compound & system & theory & result \\
\hline
an isolated pair of neutral Mg and In atoms & lowest electronic state found, spin-unrestricted & scalar-relativistic r2SCAN & ⟨S²⟩(R = 0.5 Å) 0.76; ⟨S²⟩(R = 0.6 Å) 0.76; ⟨S²⟩(R = 0.7 Å) 0.76; ⟨S²⟩(R = 0.8 Å) 0.75; ⟨S²⟩(R = 0.9 Å) 3.75; ⟨S²⟩(R = 1 Å) 3.75 \\
an isolated pair of neutral B and Al atoms & lowest electronic state found, spin-unrestricted & scalar-relativistic r2SCAN & ⟨S²⟩(R = 1.3 Å) 2.37; ⟨S²⟩(R = 1.4 Å) 2.46; ⟨S²⟩(R = 1.5 Å) 2.49; ⟨S²⟩(R = 1.6 Å) 2.49; ⟨S²⟩(R = 1.8 Å) 2.44 \\
pair of neutral Na and Au atoms in vacuum & unrestricted formalism, lowest electronic state obtained & scalar-relativistic r2SCAN & ⟨S²⟩(R = 0.6 Å) 2.03; ⟨S²⟩(R = 0.7 Å) 2.05; ⟨S²⟩(R = 0.8 Å) 2.03; ⟨S²⟩(R = 0.9 Å) 2.02; ⟨S²⟩(R = 1 Å) 2.01; ⟨S²⟩(R = 1.1 Å) 2.00 \\
homonuclear pair of neutral helium atoms in isolation & unrestricted formalism, lowest electronic state obtained & scalar-relativistic r2SCAN & ⟨S²⟩(R = 0.25 Å) 2.00; ⟨S²⟩(R = 0.3 Å) 2.00; ⟨S²⟩(R = 0.35 Å) 0.64; ⟨S²⟩(R = 0.4 Å) 0.15; ⟨S²⟩(R = 0.45 Å) 0.00; ⟨S²⟩(R = 0.5 Å) 0.00 \\
pair of neutral H and Cr atoms in vacuum & unrestricted formalism, lowest electronic state obtained & scalar-relativistic r2SCAN & ⟨S²⟩(R = 0.6 Å) 8.75; ⟨S²⟩(R = 0.7 Å) 8.75; ⟨S²⟩(R = 0.8 Å) 8.75; ⟨S²⟩(R = 0.9 Å) 8.76; ⟨S²⟩(R = 1 Å) 8.76; ⟨S²⟩(R = 1.1 Å) 8.77 \\
pair of neutral V and Se atoms in vacuum & unrestricted formalism, lowest electronic state obtained & scalar-relativistic r2SCAN & ⟨S²⟩(R = 1.2 Å) 8.76; ⟨S²⟩(R = 1.3 Å) 3.78; ⟨S²⟩(R = 1.4 Å) 3.78; ⟨S²⟩(R = 1.5 Å) 3.78; ⟨S²⟩(R = 1.6 Å) 3.79; ⟨S²⟩(R = 1.8 Å) 3.83 \\
an isolated pair of neutral Sr and Re atoms & lowest electronic state found, spin-unrestricted & scalar-relativistic r2SCAN & ⟨S²⟩(R = 1.4 Å) 0.75; ⟨S²⟩(R = 1.5 Å) 0.75; ⟨S²⟩(R = 1.6 Å) 0.76; ⟨S²⟩(R = 1.8 Å) 0.76; ⟨S²⟩(R = 2 Å) 3.86; ⟨S²⟩(R = 2.2 Å) 3.93 \\
an isolated pair of neutral Zn and Ru atoms & lowest electronic state found, spin-unrestricted & scalar-relativistic r2SCAN & ⟨S²⟩(R = 1.3 Å) 0.00; ⟨S²⟩(R = 1.4 Å) 0.00; ⟨S²⟩(R = 1.5 Å) 2.03; ⟨S²⟩(R = 1.6 Å) 2.02; ⟨S²⟩(R = 1.8 Å) 2.02; ⟨S²⟩(R = 2 Å) 2.02 \\
an isolated pair of neutral Be and Ir atoms & lowest electronic state found, spin-unrestricted & scalar-relativistic r2SCAN & ⟨S²⟩(R = 1.6 Å) 0.91 \\
an isolated pair of neutral K and Ga atoms & lowest electronic state found, spin-unrestricted & scalar-relativistic r2SCAN & ⟨S²⟩(R = 1.8 Å) 2.02; ⟨S²⟩(R = 2 Å) 2.01; ⟨S²⟩(R = 2.2 Å) 2.01; ⟨S²⟩(R = 2.4 Å) 2.01; ⟨S²⟩(R = 2.6 Å) 2.01; ⟨S²⟩(R = 2.8 Å) 2.01 \\
pair of neutral Be and K atoms in vacuum & unrestricted formalism, lowest electronic state obtained & scalar-relativistic r2SCAN & ⟨S²⟩(R = 0.3 Å) 3.75; ⟨S²⟩(R = 0.35 Å) 3.75; ⟨S²⟩(R = 0.4 Å) 3.75; ⟨S²⟩(R = 0.45 Å) 3.75; ⟨S²⟩(R = 0.5 Å) 3.75; ⟨S²⟩(R = 0.6 Å) 3.75 \\
pair of neutral Se and Br atoms in vacuum & unrestricted formalism, lowest electronic state obtained & scalar-relativistic r2SCAN & ⟨S²⟩(R = 1.3 Å) 0.75; ⟨S²⟩(R = 1.4 Å) 0.75; ⟨S²⟩(R = 1.5 Å) 0.75; ⟨S²⟩(R = 1.6 Å) 0.75; ⟨S²⟩(R = 1.8 Å) 0.75; ⟨S²⟩(R = 2 Å) 0.75 \\
pair of neutral Ne and W atoms in vacuum & unrestricted formalism, lowest electronic state obtained & scalar-relativistic r2SCAN & ⟨S²⟩(R = 2 Å) 12; ⟨S²⟩(R = 2.2 Å) 12; ⟨S²⟩(R = 2.4 Å) 12; ⟨S²⟩(R = 2.6 Å) 12; ⟨S²⟩(R = 2.8 Å) 12; ⟨S²⟩(R = 3 Å) 12 \\
pair of neutral Sc and Fe atoms in vacuum & unrestricted formalism, lowest electronic state obtained & scalar-relativistic r2SCAN & ⟨S²⟩(R = 0.2 Å) 3.77; ⟨S²⟩(R = 0.25 Å) 0.76; ⟨S²⟩(R = 0.3 Å) 0.77; ⟨S²⟩(R = 0.35 Å) 0.77; ⟨S²⟩(R = 0.4 Å) 3.75; ⟨S²⟩(R = 0.45 Å) 3.75 \\
pair of neutral O and Re atoms in vacuum & unrestricted formalism, lowest electronic state obtained & scalar-relativistic r2SCAN & ⟨S²⟩(R = 0.2 Å) 0.76; ⟨S²⟩(R = 0.25 Å) 0.76; ⟨S²⟩(R = 0.3 Å) 0.77; ⟨S²⟩(R = 0.35 Å) 0.77; ⟨S²⟩(R = 0.4 Å) 0.76; ⟨S²⟩(R = 0.45 Å) 0.76 \\
pair of neutral In and Hg atoms in vacuum & unrestricted formalism, lowest electronic state obtained & scalar-relativistic r2SCAN & ⟨S²⟩(R = 0.4 Å) 0.76; ⟨S²⟩(R = 0.45 Å) 0.75; ⟨S²⟩(R = 0.5 Å) 0.76; ⟨S²⟩(R = 0.6 Å) 1.76; ⟨S²⟩(R = 0.7 Å) 0.75; ⟨S²⟩(R = 0.8 Å) 0.75 \\
pair of neutral Li and Ba atoms in vacuum & unrestricted formalism, lowest electronic state obtained & scalar-relativistic r2SCAN & ⟨S²⟩(R = 2.4 Å) 3.75; ⟨S²⟩(R = 2.6 Å) 1.09; ⟨S²⟩(R = 2.8 Å) 1.08; ⟨S²⟩(R = 3 Å) 1.09 \\
an isolated pair of neutral Cl and Sn atoms & lowest electronic state found, spin-unrestricted & scalar-relativistic r2SCAN & ⟨S²⟩(R = 1.2 Å) 0.76; ⟨S²⟩(R = 1.3 Å) 0.76; ⟨S²⟩(R = 1.4 Å) 0.76; ⟨S²⟩(R = 1.5 Å) 0.76; ⟨S²⟩(R = 1.6 Å) 0.76; ⟨S²⟩(R = 1.8 Å) 0.76 \\
pair of neutral Y and Pt atoms in vacuum & unrestricted formalism, lowest electronic state obtained & scalar-relativistic r2SCAN & ⟨S²⟩(R = 0.35 Å) 3.76; ⟨S²⟩(R = 0.4 Å) 3.77; ⟨S²⟩(R = 0.45 Å) 3.76; ⟨S²⟩(R = 0.5 Å) 3.76; ⟨S²⟩(R = 0.6 Å) 3.76; ⟨S²⟩(R = 0.7 Å) 3.75 \\
pair of neutral O and Pd atoms in vacuum & unrestricted formalism, lowest electronic state obtained & scalar-relativistic r2SCAN & ⟨S²⟩(R = 1.1 Å) 2.01; ⟨S²⟩(R = 1.2 Å) 2.01; ⟨S²⟩(R = 1.3 Å) 2.01; ⟨S²⟩(R = 1.4 Å) 2.01; ⟨S²⟩(R = 1.5 Å) 2.01; ⟨S²⟩(R = 1.6 Å) 2.01 \\
an isolated pair of neutral O and Ne atoms & lowest electronic state found, spin-unrestricted & scalar-relativistic r2SCAN & ⟨S²⟩(R = 0.3 Å) 2.04; ⟨S²⟩(R = 0.35 Å) 2.06; ⟨S²⟩(R = 0.4 Å) 2.05; ⟨S²⟩(R = 0.45 Å) 6.00; ⟨S²⟩(R = 0.5 Å) 2.01; ⟨S²⟩(R = 0.6 Å) 0.00 \\
an isolated pair of neutral Kr atoms & lowest electronic state found, spin-unrestricted & scalar-relativistic r2SCAN & ⟨S²⟩(R = 0.7 Å) 2.00; ⟨S²⟩(R = 0.8 Å) 2.00; ⟨S²⟩(R = 0.9 Å) 2.00; ⟨S²⟩(R = 1 Å) 2.00; ⟨S²⟩(R = 1.1 Å) 2.00; ⟨S²⟩(R = 1.2 Å) 2.00 \\
pair of neutral Se and Zr atoms in vacuum & unrestricted formalism, lowest electronic state obtained & scalar-relativistic r2SCAN & ⟨S²⟩(R = 2.2 Å) 2.02 \\
pair of neutral Cs and Pb atoms in vacuum & unrestricted formalism, lowest electronic state obtained & scalar-relativistic r2SCAN & ⟨S²⟩(R = 1.5 Å) 0.76; ⟨S²⟩(R = 1.6 Å) 0.76; ⟨S²⟩(R = 1.8 Å) 0.76; ⟨S²⟩(R = 2 Å) 0.76; ⟨S²⟩(R = 2.2 Å) 0.75; ⟨S²⟩(R = 2.4 Å) 0.75 \\
pair of neutral Zn and La atoms in vacuum & unrestricted formalism, lowest electronic state obtained & scalar-relativistic r2SCAN & ⟨S²⟩(R = 0.3 Å) 0.75; ⟨S²⟩(R = 0.35 Å) 0.75; ⟨S²⟩(R = 0.4 Å) 0.75; ⟨S²⟩(R = 0.45 Å) 3.76; ⟨S²⟩(R = 0.5 Å) 3.75; ⟨S²⟩(R = 0.6 Å) 8.75 \\
pair of neutral P and Cu atoms in vacuum & unrestricted formalism, lowest electronic state obtained & scalar-relativistic r2SCAN & ⟨S²⟩(R = 0.2 Å) 0.93; ⟨S²⟩(R = 0.25 Å) 0.00; ⟨S²⟩(R = 0.3 Å) 0.88; ⟨S²⟩(R = 0.35 Å) 0.00; ⟨S²⟩(R = 0.4 Å) 0.00; ⟨S²⟩(R = 0.45 Å) 0.00 \\
pair of neutral Fe and Sn atoms in vacuum & unrestricted formalism, lowest electronic state obtained & scalar-relativistic r2SCAN & ⟨S²⟩(R = 0.7 Å) 2.02; ⟨S²⟩(R = 0.8 Å) 2.03; ⟨S²⟩(R = 0.9 Å) 2.03; ⟨S²⟩(R = 1 Å) 6.01; ⟨S²⟩(R = 1.1 Å) 2.03; ⟨S²⟩(R = 1.2 Å) 0.19 \\
an isolated pair of neutral Nb and Ta atoms & lowest electronic state found, spin-unrestricted & scalar-relativistic r2SCAN & ⟨S²⟩(R = 1.4 Å) 0.00; ⟨S²⟩(R = 1.5 Å) 0.00; ⟨S²⟩(R = 1.6 Å) 2.00; ⟨S²⟩(R = 1.8 Å) 2.01; ⟨S²⟩(R = 2 Å) 1.01 \\
an isolated pair of neutral Co and As atoms & lowest electronic state found, spin-unrestricted & scalar-relativistic r2SCAN & ⟨S²⟩(R = 2 Å) 6.06 \\
pair of neutral Zr and La atoms in vacuum & unrestricted formalism, lowest electronic state obtained & scalar-relativistic r2SCAN & ⟨S²⟩(R = 0.35 Å) 0.75; ⟨S²⟩(R = 0.4 Å) 0.75; ⟨S²⟩(R = 0.45 Å) 3.76; ⟨S²⟩(R = 0.5 Å) 3.76; ⟨S²⟩(R = 0.6 Å) 0.75; ⟨S²⟩(R = 0.7 Å) 3.77 \\
pair of neutral Li and In atoms in vacuum & unrestricted formalism, lowest electronic state obtained & scalar-relativistic r2SCAN & ⟨S²⟩(R = 2.4 Å) 2.01 \\
homonuclear pair of neutral magnesium atoms in isolation & unrestricted formalism, lowest electronic state obtained & scalar-relativistic r2SCAN & ⟨S²⟩(R = 0.8 Å) 2.01; ⟨S²⟩(R = 0.9 Å) 2.01; ⟨S²⟩(R = 1 Å) 2.01; ⟨S²⟩(R = 1.1 Å) 2.02; ⟨S²⟩(R = 1.2 Å) 2.02; ⟨S²⟩(R = 1.3 Å) 2.02 \\